Computed values

## zinc-blende SiC, Sn atom occupying a C lattice site (SnC), q = +2, S = 2/2, without phonon–carrier scattering, n_def = 1×10²⁰ cm⁻³
r²SCAN + T-matrix and Boltzmann transport results
remark: this method missed its lab check on dopants that give free carriers; the defect's scattering is probably a little low; leaves out scattering by the defect's spin or reorientation; may not be converged in the phonon mesh; rough, as its electronic state depends on the k-points
phononic thermal conductivity k_ph at 200 K: 189 W/(m·K)
phononic thermal conductivity k_ph at 400 K: 127 W/(m·K)
phononic thermal conductivity k_ph at 600 K: 97.6 W/(m·K)

## ZnSe, V_Se, 1×10²⁰ cm⁻³ of defects in the +2 charge state, neglecting phonon-carrier scattering
HSE06 (partly with r²SCAN force constants) + T-matrix and Boltzmann transport results
remark: the same calculation in r2SCAN missed its lab check on dopants that give free carriers; the defect's scattering is probably a little low; a lower structure may have been missed; this charge state may not be the stable one
phononic thermal conductivity k_ph at 200 K: 12.0 W/(m·K)
phononic thermal conductivity k_ph at 400 K: 7.29 W/(m·K)
phononic thermal conductivity k_ph at 600 K: 5.20 W/(m·K)

## ZnTe, Al atom occupying a Zn lattice site (AlZn), 1×10²⁰ cm⁻³ of defects in the +1 charge state, neglecting phonon-carrier scattering
r²SCAN + T-matrix and Boltzmann transport results
remark: this method missed its lab check on dopants that give free carriers; the defect's scattering is probably a little low
phononic thermal conductivity k_ph at 200 K: 25.1 W/(m·K)
phononic thermal conductivity k_ph at 400 K: 11.8 W/(m·K)
phononic thermal conductivity k_ph at 600 K: 7.27 W/(m·K)

## InAs, La atom occupying an In lattice site (LaIn), neutral, defect concentration 1 × 10²⁰ cm⁻³
PBEsol (partly with r²SCAN force constants) + T-matrix and Boltzmann transport results
remark: the same calculation in r2SCAN missed its lab check; from a small supercell, whose images affect the defect strongly; the host's gap nearly or wholly closes in this functional
phononic thermal conductivity k_ph at 200 K: 11.7 W/(m·K)
phononic thermal conductivity k_ph at 400 K: 6.71 W/(m·K)
phononic thermal conductivity k_ph at 600 K: 4.67 W/(m·K)

## InN, Mo atom occupying an In lattice site (MoIn), charge state +3, free-carrier scattering neglected, defect concentration 1 × 10²⁰ cm⁻³, directionally averaged
HSE06 (partly with r²SCAN force constants) + T-matrix and Boltzmann transport results
remark: the same calculation in r2SCAN missed its lab check on dopants that give free carriers; the defect's scattering is probably a little low; the change in the bonds probably reaches beyond the atoms calculated; from a small supercell, whose images affect the defect strongly
phononic thermal conductivity k_ph at 200 K: 80.8 W/(m·K)
phononic thermal conductivity k_ph at 400 K: 43.9 W/(m·K)
phononic thermal conductivity k_ph at 600 K: 31.2 W/(m·K)

## alpha-Ga2O3 [R-3c], interstitial Si, charge +4, no free-carrier scattering, 1e20 defects/cm³, averaged over directions
r²SCAN + T-matrix and Boltzmann transport results
remark: this method missed its lab check on dopants that give free carriers; the defect's scattering is probably a little low
phononic thermal conductivity k_ph at 200 K: 17.3 W/(m·K)
phononic thermal conductivity k_ph at 400 K: 9.19 W/(m·K)
phononic thermal conductivity k_ph at 600 K: 6.45 W/(m·K)

## Ge, Te at a substitutional site (TeGe), q = +1, 1 unpaired spin, defect density 1e20 cm⁻³, without phonon-carrier scattering
HSE06 (partly with r²SCAN force constants) + T-matrix and Boltzmann transport results
remark: the same calculation in r2SCAN missed its lab check on dopants that give free carriers; leaves out scattering by the defect's spin or reorientation; from a small supercell, whose images affect the defect strongly
phononic thermal conductivity k_ph at 200 K: 56.1 W/(m·K)
phononic thermal conductivity k_ph at 400 K: 31.7 W/(m·K)
phononic thermal conductivity k_ph at 600 K: 22.3 W/(m·K)

## c-diindium trioxide, substitutional erbium on the indium site, C2 site of the In sublattice, net charge +2, 1x10^20 defects per cm^3, ignoring scattering by free electrons and holes
HSE06 (partly with r²SCAN force constants) + T-matrix and Boltzmann transport results
remark: the same calculation in r2SCAN missed its lab check on dopants that give free carriers; the defect's scattering is probably a little low
phononic thermal conductivity k_ph at 200 K: 16.7 W/(m·K)
phononic thermal conductivity k_ph at 400 K: 8.13 W/(m·K)
phononic thermal conductivity k_ph at 600 K: 5.69 W/(m·K)